Task: estimate the SevenNet-0 (machine-learned potential) result for VMo2N3 (space group P-3m1, no. 164).
Answer: bulk modulus 368 GPa

Q: What does MACE-MPA-0 (machine-learned potential) give for half-Heusler lithium zinc arsenide?
A: The bulk modulus is 60 GPa.

Task: estimate the WC result for cubic BaF2 (space group Fm-3m).
Answer: bulk modulus 61 GPa
In the lab, BaF2 (Fm-3m) shows a bulk modulus of 57.8 GPa (frankdicksonite, single crystal, 298 K, adiabatic).

Task: estimate the MACE-MPA-0 (machine-learned potential) result for LaB6 (space group Pm-3m) (on the lattice of CaB6).
Answer: bulk modulus 214 GPa
When unstrained LaB6 (Pm-3m) is measured, the bulk modulus is 163.2 GPa (single crystal, 300 K, from measured elastic constants, sound velocity).